Simulation summary

reduced-density amorphous InGaZnO4 (ρ = 5.53 g cm⁻³), O atom (bonded to 2 In and 2 Ga; 3.02 Å from the defect) at an O vacancy (charge 0; the missing O was bonded to 1 In and 2 Ga; nearest metals Ga at 1.5 Å, In at 1.7 Å, Ga at 2.5 Å, Zn at 3.3 Å and In at 3.4 Å) by r2SCAN meta-GGA (remark: not checked against measurements; a learned potential made the glass; with the core hole its sign may differ) => initial-state O 1s binding-energy shift (relative to its element's mean in the defect-free film) 0.12 eV, initial-state O 1s binding-energy shift (relative to the same atom without the defect) -0.21 eV